Calculated properties

Task: estimate the DFT-r2SCAN result for wurtzite-type AlN with boron substituted on 4.17% of the cation sites ((0001) film at -1% biaxial strain, one quasi-random Al46B2N48 cell, uniform polarization reversal through the layered hexagonal structure) (remark: the same calculation in r2SCAN+rVV10 missed its lab check; real films switch at far lower fields).
Answer: ideal coercive field from the steepest point of the switching energy profile, forward 41.9 MV/cm and backward-switching intrinsic E_c, from the steepest gradient of the energy–polarization path 41.9 MV/cm

Q: What does DFT-r2SCAN give for wurtzite AlN with Gd on 8.33% of the cation sites ((0001) film at 0% biaxial strain, one quasi-random Al44Gd4N48 cell, uniform polarization reversal through the layered hexagonal structure) (remark: the same calculation in r2SCAN+rVV10 missed its lab check; real films switch at far lower fields)?
A: The ideal coercive field from the steepest point of the switching energy profile, forward is 35.5 MV/cm and the backward-switching intrinsic E_c, from the steepest gradient of the energy–polarization path is 35.3 MV/cm.

Task: estimate the r2SCAN+rVV10 result for Pca2₁ HfO2 with 3.12% Mg on cation sites, compensated by vacancies on 1.56% of O sites ((111) film at -1% biaxial strain, one quasi-random Hf31MgO63 cell, uniform polarization reversal through the tetragonal structure) (remark: this method missed its lab check; real films switch at far lower fields).
Answer: ideal coercive field from the steepest point of the switching energy profile, forward 16.3 MV/cm and backward-switching intrinsic E_c, from the steepest gradient of the energy–polarization path 14.5 MV/cm

Task: estimate the DFT (LDA) result for orthorhombic Pca2₁ HfO2 ((111) film at -2% biaxial strain, uniform polarization reversal with oxygen crossing the cation planes, through Pbcm) (remark: the same calculation in r2SCAN+rVV10 missed its lab check; real films switch at far lower fields).
Answer: ideal coercive field from the steepest point of the switching energy profile, forward 17.2 MV/cm and backward-switching intrinsic E_c, from the steepest gradient of the energy–polarization path 17.1 MV/cm

Q: What does DFT (LDA) give for polar orthorhombic HfO2 (space group Pca2_1) with 3.12% of the cations replaced by Lu and 3.12% by Nb (stress-free, one quasi-random Hf30LuNbO64 cell, uniform polarization reversal through the tetragonal structure) (remark: the same calculation in r2SCAN+rVV10 missed its lab check; real films switch at far lower fields)?
A: The ideal coercive field from the steepest point of the switching energy profile, forward is 18.3 MV/cm and the backward-switching intrinsic E_c, from the steepest gradient of the energy–polarization path is 18.3 MV/cm.

Q: What does DFT-r2SCAN give for polar orthorhombic (Pca21) ZrO2 with Al on 3.12% of the cation sites and F on 1.56% of the anion sites (stress-free, one quasi-random Zr31AlO63F cell, uniform polarization reversal with the polar and spacer layers swapping roles) (remark: the same calculation in r2SCAN+rVV10 missed its lab check; another path to the same state is lower; real films switch at far lower fields)?
A: The ideal coercive field from the steepest point of the switching energy profile, forward is 12.3 MV/cm and the backward-switching intrinsic E_c, from the steepest gradient of the energy–polarization path is 10.0 MV/cm.

Task: estimate the DFT (LDA) result for polar orthorhombic (Pca21) Hf0.5Zr0.5O2 with La on 6.25% of the cation sites, Ti on 3.12% of the cation sites and compensating vacancies on 1.56% of the O sites (stress-free, one quasi-random Zr15Hf14La2TiO63 cell, uniform polarization reversal with the polar and spacer layers swapping roles) (remark: the same calculation in r2SCAN+rVV10 missed its lab check; real films switch at far lower fields).
Answer: ideal coercive field from the steepest point of the switching energy profile, forward 9.2 MV/cm and backward-switching intrinsic E_c, from the steepest gradient of the energy–polarization path 8.7 MV/cm

Task: estimate the DFT-r2SCAN result for Ce-substituted Pca2₁ Hf0.5Zr0.5O2, 12.5% of cation sites (stress-free, one quasi-random Hf14Zr14Ce4O64 cell, uniform polarization reversal with the polar and spacer layers swapping roles) (remark: the same calculation in r2SCAN+rVV10 missed its lab check; another path to the same state is lower; real films switch at far lower fields).
Answer: ideal coercive field from the steepest point of the switching energy profile, forward 11.3 MV/cm and backward-switching intrinsic E_c, from the steepest gradient of the energy–polarization path 10.6 MV/cm

Task: estimate the r2SCAN+rVV10 result for wurtzite-type AlN with scandium substituted on 50% of the cation sites ((0001) film at +2% biaxial strain, one quasi-random Al24Sc24N48 cell, uniform polarization reversal through the layered hexagonal structure) (remark: this method missed its lab check; real films switch at far lower fields).
Answer: ideal coercive field from the steepest point of the switching energy profile, forward 3.0 MV/cm and backward-switching intrinsic E_c, from the steepest gradient of the energy–polarization path 2.7 MV/cm

Task: estimate the DFT (LDA) result for Ti-substituted Pca2₁ Hf0.5Zr0.5O2, 6.25% of cation sites ((111) film at -3% biaxial strain, one quasi-random Hf15Zr15Ti2O64 cell, uniform polarization reversal with the polar and spacer layers swapping roles) (remark: the same calculation in r2SCAN+rVV10 missed its lab check; real films switch at far lower fields).
Answer: ideal coercive field from the steepest point of the switching energy profile, forward 9.1 MV/cm and backward-switching intrinsic E_c, from the steepest gradient of the energy–polarization path 9.2 MV/cm

Q: What does DFT-PBEsol give for Ti-substituted Pca2₁ ZrO2, 9.38% of cation sites (stress-free, one quasi-random Zr29Ti3O64 cell, uniform polarization reversal with the polar and spacer layers swapping roles) (remark: the same calculation in r2SCAN+rVV10 missed its lab check; another path to the same state is lower; real films switch at far lower fields)?
A: The ideal coercive field from the steepest point of the switching energy profile, forward is 11.8 MV/cm and the backward-switching intrinsic E_c, from the steepest gradient of the energy–polarization path is 11.8 MV/cm.

Task: estimate the DFT-PBEsol result for polar orthorhombic (Pca21) HfO2 with Co on 3.12% of the cation sites and compensating vacancies on 1.56% of the O sites (stress-free, one quasi-random Hf31CoO63 cell, uniform polarization reversal with oxygen crossing the cation planes, through Pbcm) (remark: the same calculation in r2SCAN+rVV10 missed its lab check; real films switch at far lower fields).
Answer: ideal coercive field from the steepest point of the switching energy profile, forward 17.2 MV/cm and backward-switching intrinsic E_c, from the steepest gradient of the energy–polarization path 17.2 MV/cm

Q: What does DFT (LDA) give for Pca2₁ HfO2 with 3.12% Sr on cation sites, compensated by vacancies on 1.56% of O sites ((001) film at +3% biaxial strain, one quasi-random Hf31SrO63 cell, uniform polarization reversal with oxygen crossing the cation planes, through Pbcm) (remark: the same calculation in r2SCAN+rVV10 missed its lab check; real films switch at far lower fields)?
A: The ideal coercive field from the steepest point of the switching energy profile, forward is 16.5 MV/cm and the backward-switching intrinsic E_c, from the steepest gradient of the energy–polarization path is 16.5 MV/cm.

Task: estimate the DFT-r2SCAN result for polar orthorhombic (Pca21) HfO2 with Ca on 3.12% of the cation sites and compensating vacancies on 1.56% of the O sites ((111) film at +2% biaxial strain, one quasi-random Hf31CaO63 cell, uniform polarization reversal with oxygen crossing the cation planes, through Pbcm) (remark: the same calculation in r2SCAN+rVV10 missed its lab check; real films switch at far lower fields).
Answer: ideal coercive field from the steepest point of the switching energy profile, forward 19.8 MV/cm and backward-switching intrinsic E_c, from the steepest gradient of the energy–polarization path 18.8 MV/cm

Q: What does DFT (LDA) give for polar o-Hf0.5Zr0.5O2 (Pca2_1) with a cation sublattice that is 12.5% Nb and 3.12% vacant, the vacancies compensating the Nb (stress-free, one quasi-random Zr14Hf13Nb4O64 cell, uniform polarization reversal through the tetragonal structure) (remark: the same calculation in r2SCAN+rVV10 missed its lab check; the tetragonal structure is no minimum here, so the path may pass by others; real films switch at far lower fields)?
A: The ideal coercive field from the steepest point of the switching energy profile, forward is 14.1 MV/cm and the backward-switching intrinsic E_c, from the steepest gradient of the energy–polarization path is 11.4 MV/cm.

Task: estimate the DFT-r2SCAN result for Sc-doped wurtzite GaN with Sc on 16.7% of cation sites, filling adjacent (0001) planes one after another (stress-free, Ga40Sc8N48 cell, uniform polarization reversal through the layered hexagonal structure) (remark: the same calculation in r2SCAN+rVV10 missed its lab check; real films switch at far lower fields).
Answer: ideal coercive field from the steepest point of the switching energy profile, forward 38.1 MV/cm and backward-switching intrinsic E_c, from the steepest gradient of the energy–polarization path 38.2 MV/cm

Q: What does r2SCAN+rVV10 give for wurtzite-type AlN with gallium substituted on 50% of the cation sites (stress-free, one quasi-random Al24Ga24N48 cell, uniform polarization reversal through the layered hexagonal structure) (remark: this method missed its lab check; real films switch at far lower fields)?
A: The ideal coercive field from the steepest point of the switching energy profile, forward is 42.0 MV/cm and the backward-switching intrinsic E_c, from the steepest gradient of the energy–polarization path is 42.0 MV/cm.

Q: What does DFT-r2SCAN give for o-HfO2 (Pca21) with 6.25 cation % La filled layer by layer into adjacent cation planes stacked along [001] and compensating vacancies at 1.56% of the O positions (stress-free, Hf30La2O63 cell, uniform polarization reversal with oxygen crossing the cation planes, through Pbcm) (remark: the same calculation in r2SCAN+rVV10 missed its lab check; real films switch at far lower fields)?
A: The ideal coercive field from the steepest point of the switching energy profile, forward is 16.9 MV/cm and the backward-switching intrinsic E_c, from the steepest gradient of the energy–polarization path is 16.9 MV/cm.

Q: What does r2SCAN+rVV10 give for wurtzite AlN with Mg on 16.7% of the cation sites and Ta on 8.33% of the cation sites ((0001) film at -3% biaxial strain, one quasi-random Al36Mg8Ta4N48 cell, uniform polarization reversal through the layered hexagonal structure) (remark: this method missed its lab check; real films switch at far lower fields)?
A: The ideal coercive field from the steepest point of the switching energy profile, forward is 44.3 MV/cm and the backward-switching intrinsic E_c, from the steepest gradient of the energy–polarization path is 42.7 MV/cm.

Task: estimate the DFT (LDA) result for Ca-doped, O-deficient Pca2_1 ZrO2 with Ca on 3.12% of cation sites and O vacancies on 1.56% (charge-compensating) plus 1.56% (uncompensated) of the O sites (stress-free, one quasi-random Zr31CaO62 cell, uniform polarization reversal through the tetragonal structure) (remark: the same calculation in r2SCAN+rVV10 missed its lab check; real films switch at far lower fields).
Answer: ideal coercive field from the steepest point of the switching energy profile, forward 9.1 MV/cm and backward-switching intrinsic E_c, from the steepest gradient of the energy–polarization path 7.6 MV/cm

Q: What does r2SCAN+rVV10 give for polar orthorhombic (Pca21) HfO2 with Ti on 6.25% of the cation sites ((111) film at +3% biaxial strain, one quasi-random Hf30Ti2O64 cell, uniform polarization reversal with oxygen crossing the cation planes, through Pbcm) (remark: this method missed its lab check; real films switch at far lower fields)?
A: The ideal coercive field from the steepest point of the switching energy profile, forward is 16.7 MV/cm and the backward-switching intrinsic E_c, from the steepest gradient of the energy–polarization path is 17.7 MV/cm.

Q: What does DFT-PBEsol give for polar orthorhombic (Pca21) Hf0.5Zr0.5O2 with Zn on 6.25% of the cation sites and compensating vacancies on 3.12% of the O sites (stress-free, one quasi-random Hf15Zr15Zn2O62 cell, uniform polarization reversal with the polar and spacer layers swapping roles) (remark: the same calculation in r2SCAN+rVV10 missed its lab check; real films switch at far lower fields)?
A: The ideal coercive field from the steepest point of the switching energy profile, forward is 9.4 MV/cm and the backward-switching intrinsic E_c, from the steepest gradient of the energy–polarization path is 4.3 MV/cm.

Task: estimate the r2SCAN+rVV10 result for wurtzite-type Al0.75Sc0.25N with lanthanum substituted on 16.7% of the cation sites ((0001) film at +3% biaxial strain, one quasi-random Al28Sc12La8N48 cell, uniform polarization reversal through the layered hexagonal structure) (remark: this method missed its lab check; real films switch at far lower fields).
Answer: ideal coercive field from the steepest point of the switching energy profile, forward 19.7 MV/cm and backward-switching intrinsic E_c, from the steepest gradient of the energy–polarization path 20.9 MV/cm

Task: estimate the r2SCAN+rVV10 result for orthorhombic Pca2_1 HfO2:Zr with Zr on 25% of cation sites and the dopants put into adjacent cation planes in turn, the planes normal to the polar phase's c axis (stress-free, Hf24Zr8O64 cell, uniform polarization reversal with oxygen crossing the cation planes, through Pbcm) (remark: this method missed its lab check; real films switch at far lower fields).
Answer: ideal coercive field from the steepest point of the switching energy profile, forward 16.5 MV/cm and backward-switching intrinsic E_c, from the steepest gradient of the energy–polarization path 16.5 MV/cm

Q: What does DFT (LDA) give for polar orthorhombic HfO2 (space group Pca2_1) with 6.25% of the cations replaced by Sc and 6.25% by Ta (stress-free, one quasi-random Hf28Sc2Ta2O64 cell, uniform polarization reversal through the tetragonal structure) (remark: the same calculation in r2SCAN+rVV10 missed its lab check; real films switch at far lower fields)?
A: The ideal coercive field from the steepest point of the switching energy profile, forward is 18.2 MV/cm and the backward-switching intrinsic E_c, from the steepest gradient of the energy–polarization path is 20.0 MV/cm.

Task: estimate the DFT (LDA) result for Sn-doped polar orthorhombic (Pca2_1) HfO2 with Sn on 3.12% of the cation sites and uncompensated vacancies on 3.12% of the O sites (stress-free, one quasi-random Hf31SnO62 cell, uniform polarization reversal through the tetragonal structure) (remark: the same calculation in r2SCAN+rVV10 missed its lab check; real films switch at far lower fields).
Answer: ideal coercive field from the steepest point of the switching energy profile, forward 14.4 MV/cm and backward-switching intrinsic E_c, from the steepest gradient of the energy–polarization path 14.2 MV/cm

Q: What does DFT (LDA) give for ZrO2 (polar orthorhombic, No. 29) doped with Ta on 3.12% of cation sites and N on 1.56% of anion sites (stress-free, one quasi-random Zr31TaO63N cell, uniform polarization reversal through the tetragonal structure) (remark: the same calculation in r2SCAN+rVV10 missed its lab check; real films switch at far lower fields)?
A: The ideal coercive field from the steepest point of the switching energy profile, forward is 11.0 MV/cm and the backward-switching intrinsic E_c, from the steepest gradient of the energy–polarization path is 11.2 MV/cm.

Q: What does DFT-r2SCAN give for Pca21-phase HfO2 in which Ce fills adjacent cation planes normal to b in turn, on 6.25% of the cation sites (stress-free, Hf30Ce2O64 cell, uniform polarization reversal with oxygen crossing the cation planes, through Pbcm) (remark: the same calculation in r2SCAN+rVV10 missed its lab check; real films switch at far lower fields)?
A: The ideal coercive field from the steepest point of the switching energy profile, forward is 17.7 MV/cm and the backward-switching intrinsic E_c, from the steepest gradient of the energy–polarization path is 17.8 MV/cm.

Q: What does r2SCAN+rVV10 give for La,Ge-codoped polar orthorhombic (Pca2_1) Hf0.5Zr0.5O2 with La on 6.25% and Ge on 3.12% of the cation sites and compensating vacancies on 1.56% of the O sites (stress-free, one quasi-random Zr15Hf14La2GeO63 cell, uniform polarization reversal with oxygen crossing the cation planes, through Pbcm) (remark: this method missed its lab check; real films switch at far lower fields)?
A: The ideal coercive field from the steepest point of the switching energy profile, forward is 12.3 MV/cm and the backward-switching intrinsic E_c, from the steepest gradient of the energy–polarization path is 15.9 MV/cm.

Task: estimate the DFT-r2SCAN result for polar orthorhombic (Pca21) HfO2 with Zr on 50% of the cation sites, with the dopants filling adjacent cation planes in turn, normal to the polar phase's b axis (stress-free, Hf16Zr16O64 cell, uniform polarization reversal with oxygen crossing the cation planes, through Pbcm) (remark: the same calculation in r2SCAN+rVV10 missed its lab check; real films switch at far lower fields).
Answer: ideal coercive field from the steepest point of the switching energy profile, forward 16.6 MV/cm and backward-switching intrinsic E_c, from the steepest gradient of the energy–polarization path 16.6 MV/cm

Q: What does DFT-PBEsol give for polar orthorhombic (Pca21) HfO2 with La on 6.25% of the cation sites and Ta on 6.25% of the cation sites (stress-free, one quasi-random Hf28La2Ta2O64 cell, uniform polarization reversal with the polar and spacer layers swapping roles) (remark: the same calculation in r2SCAN+rVV10 missed its lab check; another path to the same state is lower; real films switch at far lower fields)?
A: The ideal coercive field from the steepest point of the switching energy profile, forward is 12.1 MV/cm and the backward-switching intrinsic E_c, from the steepest gradient of the energy–polarization path is 13.4 MV/cm.

Task: estimate the DFT-r2SCAN result for Pca2₁ Hf0.5Zr0.5O2 with 6.25% Y on cation sites, compensated by vacancies on 1.56% of O sites ((111) film at -3% biaxial strain, one quasi-random Hf15Zr15Y2O63 cell, uniform polarization reversal through the tetragonal structure) (remark: the same calculation in r2SCAN+rVV10 missed its lab check; real films switch at far lower fields).
Answer: ideal coercive field from the steepest point of the switching energy profile, forward 7.0 MV/cm and backward-switching intrinsic E_c, from the steepest gradient of the energy–polarization path 4.8 MV/cm